Calculated properties

InGa2TeSe2 (P3m1)
functional: MACE-MPA-0+D3(BJ) (machine-learned potential)
E_form: -0.46 eV atom⁻¹

Al3GaSiO8 (Cm)
functional: MACE-MPA-0 (machine-learned potential)
E_form: -2.84 eV atom⁻¹

YCuHfS4 (Imma)
functional: PET-OMAD-S (machine-learned potential)
E_form: -1.50 eV atom⁻¹

CsVTe3 (C222_1)
functional: PBEsol
E_form: -0.57 eV atom⁻¹

Ni8Li3Cu (P-3m1)
functional: HSE06
remark: doubtful
E_form: -0.03 eV atom⁻¹

CrB-type VB (Cmcm)
functional: PBEsol
E_form: -0.91 eV atom⁻¹
expt.: formation enthalpy = -138.49 kJ/mol, or -0.71768 eV/atom (298 K)

Pd3S (Cmcm)
functional: MACE-MPA-0 (machine-learned potential)
E_form: -0.21 eV atom⁻¹

ordered KMgP0.5As0.5 (P4mm)
functional: PBEsol
E_form: -0.67 eV atom⁻¹